## Ge(100)-(2×1) with two H per dimer, one on each dimer atom, reaction Ge-H* + HfCl4 → Ge-HfCl3* + HCl, 1.28 nm² cell
r2SCAN+rVV10 results
dTS(H–Cl) of the bond formed in the reaction: 1.41 Å
dTS(Hf–Ge) of the bond formed in the reaction: 2.78 Å
dTS(Ge–H) of the bond cleaved in the reaction: 2.07 Å
lower bound on the imaginary frequency along the reaction coordinate at the transition state: 240 cm^-1

## pristine (100) surface of TiN, MoO2Cl2 adsorbed on a full inhibitor layer of pyrrole (bound by pyrrole → C4H4N* + ½ H2; 3.9 per nm²), less one molecule per cell,, 1.78 nm² cell
r2SCAN+rVV10 results
remark: not checked against measurements
energy of molecular adsorption, with negative values meaning bound: -3.75 eV